DFT results

Calculations on NaInAs (C2/m) with PET-MAD-S 1.6 (machine-learned potential) yield a GH of 13.54 GPa, a Young's modulus E in the Hill approximation of 35.78 GPa, a VRH Poisson's ratio of 0.321, a longitudinal sound speed in the polycrystalline material of 3.304 km s⁻¹, a transverse acoustic velocity vT in polycrystalline form of 1.695 km s⁻¹ and an elastic-constant Debye temperature TD of 193.3 K. With TPSS, we obtain for Ga₂Al₂NP₃ (Cm) (+1% biaxial strain in the (100) plane) a directional harmonic mean hole mass ⟨1/mh*⟩⁻¹ of 0.275 m0. Calculations on MnAl₂TiO₆ (R3) (-1% biaxial strain in the (0001) plane) with HSE06 (remark: not the ground state) yield a volume per atom of 9 Å3/atom. With PBEsol, we obtain for MnCo₂Al (Fm3̄m) (+1.5% biaxial strain in the (001) plane, other dimensions held) a μ_orb of the most magnetic element of 0.016 μB, a strain energy Es of 6.991 meV atom⁻¹ and a mean in-plane stress σ∥ (positive = tensile) of 6.506 GPa.